Simulation summary

tetragonal Li2ClI (I-42d, tetragonal), (001)-plane biaxial strain: +3% by G0W0+BSE → lowest direct exciton binding energy 0.699 eV, E_X (lowest bright state) 6.216 eV, n(589 nm) with excitonic effects 1.770
rhombohedral ZnBi2ZrO6 (R3, rhombohedral) by SevenNet-0 (machine-learned potential) → elastic stiffness coefficient c44 19.92 GPa, isotropic Poisson ratio (VRH) 0.392, polycrystalline longitudinal sound velocity 3.542 km/s, transverse elastic wave velocity in the polycrystal 1.492 km/s, Debye temperature from elastic constants 207.3 K
tetragonal K2MgSiS4 (I-42m, tetragonal) by DFT-LDA → average ε_∞ 4.190, n_∞ (orientational average) 2.047, birefringence (n_e − n_o) 0.104
hexagonal ScCo3B2 (P6/mmm, hexagonal) by HSE06 hybrid DFT → lowest q = 0 optical phonon frequency ν_opt (minus sign if imaginary) 148.9 cm-1